{"formula": "Mo3TiS5Se3", "sg": "P3m1", "xc": "LDA", "calculated bandgap [eV]": 0.0}